formula & space group & case & functional & remark & result \\
\hline
clean RuAl(110) & - & C atom (bonded to H and 2 C, and to Ru of the surface; one of 2 alike) of intact adsorbed RuCp2, at a coverage of 1.00/nm² & r²SCAN on r²SCAN+rVV10 geometries & partly dissociated, with a bond stretched by over 18%; at best metastable, as a reacted form is lower & Bader charge of C (ground state) -0.12 e; Bader charge of C (with the core hole, counting its charge) -1.12 e; adsorbate's gain of Bader electrons with the core hole (which overstates the charge transfer) 0.91 \\
hydroxylated rutile-phase SnO2(110) with 4.7 on-top OH and 4.7 bridging OH per square nanometre & - & C atom (in CH4InO; bonded to 3 H and In) of the adsorbed product of the step O-InMe2* + H2O → O-InMe(OH)* + CH4 (earlier: InMe3 binds at O-H and loses Me as CH4), at a coverage of 0.78/nm² & r²SCAN on r²SCAN+rVV10 geometries & the product may have lower forms & Bader charge of C (ground state) -0.39 e; Bader charge of C (with the core hole, counting its charge) -1.21 e; adsorbate's gain of Bader electrons with the core hole (which overstates the charge transfer) 0.19 \\
clean TiN(100) & - & C atom (in C2H6ClSi; bonded to 3 H and Si; one of 2 alike) of reacted SiMe2Cl2 (split into C2H6ClSi (on Ti) and Cl (on Ti)), at a coverage of 0.86/nm² & r²SCAN on r²SCAN+rVV10 geometries & other products may be lower & Bader charge of C (ground state) -0.70 e; range of the initial-state C 1s shifts over the like atoms (highest less lowest) 0.06 eV \\
4H-SiC & P63mc & Be on Si's site next to Mg on Si's site, 4H polytype, charge -2, on the Si site with 4 C at 1.88 to 1.89 Å & r2SCAN & the ground state's spin is unsure & Bader charge of C (one atom 1.4 Å from the defect's centre) -2.29 e; Bader charge of C (mean over 2 atoms 2.4 Å from the defect's centre) -2.75 e; Bader charge of C (mean over 2 atoms 2.5 Å from the defect's centre) -2.74 e; Bader charge of Si (mean over 2 atoms 2.6 Å from the defect's centre) 2.74 e; Bader charge of Si (one atom 2.7 Å from the defect's centre) 2.71 e; Bader charge of C (one atom 3.3 Å from the defect's centre) -2.37 e \\
(2×2)-O_fcc/Pt(111) at θ_O = 0.25 & - & C atom (in C9H15Pt; bonded to H, 2 C and Pt, and to Pt of the surface) of the adsorbed product of the step Pt(MeCp)Me3 → C9H15Pt* + H* (Pt(MeCp)Me3 dissociates at a C-H bond of the ring's methyl), at a coverage of 0.94/nm² & r²SCAN on r²SCAN+rVV10 geometries & the program warned about the relaxation's electronic state; the product may have lower forms & Bader charge of C (ground state) -0.17 e; Bader charge of C (with the core hole, counting its charge) -1.13 e; adsorbate's gain of Bader electrons with the core hole (which overstates the charge transfer) 0.76 \\
bare Ru(0001) slab & - & C atom (bonded to H and 2 C, and to Ru of the surface; one of 4 alike) of intact adsorbed NiCp2, at a coverage of 0.99/nm² & r²SCAN on r²SCAN+rVV10 geometries & partly dissociated, with a bond stretched by over 18% & Bader charge of C (ground state) -0.14 e; Bader charge of C (with the core hole, counting its charge) -1.16 e; adsorbate's gain of Bader electrons with the core hole (which overstates the charge transfer) 0.88; range of the initial-state C 1s shifts over the like atoms (highest less lowest) 0.34 eV \\
clean anatase TiO2(101) surface & - & C atom (bonded to H, O and 2 C) of intact adsorbed AlMe2(OiPr), at a coverage of 0.86/nm² & r²SCAN on r²SCAN+rVV10 geometries & - & Bader charge of C (ground state) 0.51 e; Bader charge of C (with the core hole, counting its charge) -0.61 e; adsorbate's gain of Bader electrons with the core hole (which overstates the charge transfer) 0.16 \\
β-Si3N4(0001) with 6.0 F and 6.0 NH per nm² & - & C atom (bonded to 3 H and C; 1.6 Å above the adsorbate-free surface's top heavy atom) of intact adsorbed AlEt3, at a coverage of 0.67/nm² & r²SCAN on r²SCAN+rVV10 geometries & at best metastable, as a reacted form is lower & Bader charge of C (ground state) 0.02 e; Bader charge of C (with the core hole, counting its charge) -1.10 e; adsorbate's gain of Bader electrons with the core hole (which overstates the charge transfer) 0.06 \\
clean In0.5Ga0.5As(110) & - & C atom (bonded to 3 H and C) of intact adsorbed acetic acid, at a coverage of 0.69/nm² & r²SCAN on r²SCAN+rVV10 geometries & the alloy is an ordered stand-in & Bader charge of C (ground state) -0.03 e; Bader charge of C (with the core hole, counting its charge) -1.14 e; adsorbate's gain of Bader electrons with the core hole (which overstates the charge transfer) 0.19 \\
clean AlN(10-10) & - & C atom (bonded to O and Mo; C-O 1.14 Å, C-Mo 2.06 Å; one of 2 alike) of intact adsorbed Mo(CO)6, at a coverage of 1.08/nm² & r²SCAN on r²SCAN+rVV10 geometries & a bond of the surface opens & Bader charge of C (ground state) 0.88 e; Bader charge of C (with the core hole, counting its charge) 0.36 e; adsorbate's gain of Bader electrons with the core hole (which overstates the charge transfer) 0.27; range of the initial-state C 1s shifts over the like atoms (highest less lowest) 0.07 eV \\
dried a-SiO2 slab with a free OH coverage of 1.4 nm⁻² and strained Si exposed at the surface & - & C atom (bonded to 3 H and C; 3.6 Å above the adsorbate-free surface's top heavy atom) of intact adsorbed AlEt3, at a coverage of 0.69/nm² & r²SCAN on r²SCAN+rVV10 geometries & one small patch, and a learned potential made the glass; the surface is metastable, as it has a lower form; at best metastable, as a reacted form is lower & Bader charge of C (ground state) -0.02 e; Bader charge of C (with the core hole, counting its charge) -1.07 e; adsorbate's gain of Bader electrons with the core hole (which overstates the charge transfer) 0.05 \\
clean (001)-oriented monoclinic ZrO2 surface & - & C atom (in C5H7O2; bonded to O and 2 C; one of 2 alike) of reacted acetylacetone (enol) (split into C5H7O2 (on Zr) and H (on O)), at a coverage of 0.93/nm² & r²SCAN on r²SCAN+rVV10 geometries & the surface is metastable, as it has a lower form; other products may be lower & Bader charge of C (ground state) 0.77 e; range of the initial-state C 1s shifts over the like atoms (highest less lowest) 0.06 eV \\
amorphous Al2O3 with 7.2 OH groups/nm² & - & C atom (bonded to 3 H and N; one of 10 alike) of intact adsorbed Ta(NMe2)5, at a coverage of 0.45/nm² & r²SCAN on r²SCAN+rVV10 geometries & one small patch, and a learned potential made the glass; the surface is metastable, as it has a lower form; partly dissociated, with a bond stretched by over 18%; at best metastable, as a reacted form is lower; a bond of the surface opens & Bader charge of C (ground state) 0.42 e; Bader charge of C (with the core hole, counting its charge) -0.72 e; adsorbate's gain of Bader electrons with the core hole (which overstates the charge transfer) 0.07; range of the initial-state C 1s shifts over the like atoms (highest less lowest) 0.52 eV \\
amorphous Si2N2O with 1.7 NH2, 3.4 OH and 3.4 NH per nm² & - & C atom (bonded to 3 H and Al; one of 3 alike) of intact adsorbed AlMe3, coverage 0.85 per nm² & r²SCAN on r²SCAN+rVV10 geometries & one small patch, and a learned potential made the glass; the surface is metastable, as it has a lower form & Bader charge of C (ground state) -0.60 e; Bader charge of C (with the core hole, counting its charge) -1.35 e; adsorbate's gain of Bader electrons with the core hole (which overstates the charge transfer) 0.09; range of the initial-state C 1s shifts over the like atoms (highest less lowest) 0.28 eV \\
Mo(110) with one threefold-site O atom per two top-layer Mo atoms (2×1 periodicity) & - & C atom (in C4H10O3P; bonded to 2 H, C and P) of reacted BuPO3H2 (split into C4H10O3P (on Mo) and H (on O)), at a coverage of 0.55/nm² & r²SCAN on r²SCAN+rVV10 geometries & other products may be lower & Bader charge of C (ground state) -0.63 e; Bader charge of C (with the core hole, counting its charge) -1.40 e; adsorbate's gain of Bader electrons with the core hole (which overstates the charge transfer) 0.26 \\
bare Ta(110) slab & - & C atom (bonded to 3 H and Si; one of 2 alike) of intact adsorbed SiMe2(NMe2)2, at a coverage of 0.81/nm² & r²SCAN on r²SCAN+rVV10 geometries & at best metastable, as a reacted form is lower & Bader charge of C (ground state) -0.76 e; Bader charge of C (with the core hole, counting its charge) -1.46 e; adsorbate's gain of Bader electrons with the core hole (which overstates the charge transfer) 0.46; range of the initial-state C 1s shifts over the like atoms (highest less lowest) 0.17 eV \\